First-principles data

We ran ωB97X-D3(BJ) on gaseous RuH2(CO)4⁻ (doublet, anion of: tetracarbonyldihydridoruthenium) and found that its minimum bond angle θ(C–Ru–H) is 82 degrees, its largest ∠C–Ru–H is 169 degrees and its angle between two Ru–H bonds is 80 degrees.